Calculated properties

gas-phase reaction [Y(NHMe)3]2 → 2 Y(NHMe)3 by a collision-limit estimate on ωB97M-V//PBE0-D3(BJ) (remark: not checked against measurements) -> upper-limit estimate of log10(k∞ / s⁻¹) at T = 400 °C 0.3
gas-phase reaction TaCl4(OAc) → TaCl4 + OAc by a collision-limit estimate on CCSD(T)//PBE0-D3(BJ) (remark: not checked against measurements; the program warned about an electronic state) -> upper-limit estimate of log10(k∞ / s⁻¹) at T = 200 °C -27.0, upper-limit estimate of log10(k∞ / s⁻¹) at T = 300 °C -18.8, upper-limit estimate of log10(k∞ / s⁻¹) at T = 400 °C -13.1
gas-phase reaction Hf(SiH3)(OMe)3 → Hf(OMe)3 + SiH3 by a collision-limit estimate on ωB97M-V//PBE0-D3(BJ) (remark: not checked against measurements) -> upper-limit estimate of log10(k∞ / s⁻¹) at T = 200 °C -12.5, upper-limit estimate of log10(k∞ / s⁻¹) at T = 300 °C -7.1, upper-limit estimate of log10(k∞ / s⁻¹) at T = 400 °C -3.2
gas-phase reaction TaF5(PH3) → TaF5 + PH3 by a collision-limit estimate on r2SCAN-D4//PBE0-D3(BJ) (remark: not checked against measurements) -> upper-limit estimate of log10(k∞ / s⁻¹) at T = 200 °C 10.9, upper-limit estimate of log10(k∞ / s⁻¹) at T = 300 °C 11.9, upper-limit estimate of log10(k∞ / s⁻¹) at T = 400 °C 12.6
gas-phase reaction Cu(acac)(PF3) → Cu(acac) + PF3, acac: acetylacetonato by a collision-limit estimate on CCSD(T)//PBE0-D3(BJ) (remark: not checked against measurements) -> upper-limit estimate of log10(k∞ / s⁻¹) at T = 200 °C 3.1, upper-limit estimate of log10(k∞ / s⁻¹) at T = 300 °C 5.7, upper-limit estimate of log10(k∞ / s⁻¹) at T = 400 °C 7.6
gas-phase reaction Ga(SiCl3)Cl2 → GaCl2 + SiCl3 by a collision-limit estimate on ωB97M-V//PBE0-D3(BJ) (remark: not checked against measurements) -> upper-limit estimate of log10(k∞ / s⁻¹) at T = 400 °C -2.4
gas-phase reaction Zr(iBu)(OMe)3 → Zr(OMe)3 + iBu by a collision-limit estimate on r2SCAN-D4//PBE0-D3(BJ) (remark: not checked against measurements) -> upper-limit estimate of log10(k∞ / s⁻¹) at T = 400 °C 0.0
gas-phase reaction Pt(C5Me5)Me3 → Pt(C5Me5)Me2 + Me by a collision-limit estimate on r2SCAN-D4//PBE0-D3(BJ) (remark: not checked against measurements) -> upper-limit estimate of log10(k∞ / s⁻¹) at T = 200 °C -2.5, upper-limit estimate of log10(k∞ / s⁻¹) at T = 300 °C 1.2
the gas-phase reaction Ru(CO)4(PF3) → Ru(CO)3(PF3) + CO by a collision-limit estimate on ωB97M(2)//PBE0-D3(BJ) (remark: not checked against measurements) -> upper-limit estimate of log10(k∞ / s⁻¹) at T = 200 °C 1.6
gas-phase reaction YCl3(thf) → YCl3 + THF, thf: tetrahydrofuran by a collision-limit estimate on ωB97M-V//PBE0-D3(BJ) (remark: not checked against measurements) -> upper-limit estimate of log10(k∞ / s⁻¹) at T = 200 °C 1.1
gas-phase reaction Ti(OMe)3(OiPr) → Ti(OMe)3 + OiPr by a collision-limit estimate on ωB97M(2)//PBE0-D3(BJ) (remark: not checked against measurements) -> upper-limit estimate of log10(k∞ / s⁻¹) at T = 200 °C -24.5, upper-limit estimate of log10(k∞ / s⁻¹) at T = 300 °C -16.7, upper-limit estimate of log10(k∞ / s⁻¹) at T = 400 °C -11.2
the gas-phase reaction Pb(NMe2)3 → Pb(NMe2)2 + NMe2 by a collision-limit estimate on CCSD(T)//PBE0-D3(BJ) (remark: not checked against measurements; the program warned about an electronic state) -> upper-limit estimate of log10(k∞ / s⁻¹) at T = 200 °C 12.4
gas-phase reaction Y(SiH3)Cl2 → YCl2 + SiH3 by a collision-limit estimate on ωB97M-V//PBE0-D3(BJ) (remark: not checked against measurements) -> upper-limit estimate of log10(k∞ / s⁻¹) at T = 400 °C -1.7
gas-phase reaction Co(triaz)3 → Co(triaz)2 + triaz, triaz: 1,3-diisopropyltriazenido by a collision-limit estimate on r2SCAN-D4//PBE0-D3(BJ) (remark: not checked against measurements; the functionals disagree widely; a ground state's spin is unsure) -> upper-limit estimate of log10(k∞ / s⁻¹) at T = 200 °C -0.9, upper-limit estimate of log10(k∞ / s⁻¹) at T = 300 °C 3.6, upper-limit estimate of log10(k∞ / s⁻¹) at T = 400 °C 6.7
gas-phase reaction WOCl4(NH3) → WOCl4 + NH3 by a collision-limit estimate on PBE0-D3(BJ) (remark: not checked against measurements) -> upper-limit estimate of log10(k∞ / s⁻¹) at T = 200 °C 7.2, upper-limit estimate of log10(k∞ / s⁻¹) at T = 300 °C 8.9, upper-limit estimate of log10(k∞ / s⁻¹) at T = 400 °C 10.1
gas-phase reaction FeCp2 → FeCp + Cp by a collision-limit estimate on ωB97M(2)//PBE0-D3(BJ) (remark: not checked against measurements; far from the other functionals; a ground state's spin is unsure) -> upper-limit estimate of log10(k∞ / s⁻¹) at T = 200 °C -45.3, upper-limit estimate of log10(k∞ / s⁻¹) at T = 300 °C -33.4, upper-limit estimate of log10(k∞ / s⁻¹) at T = 400 °C -25.0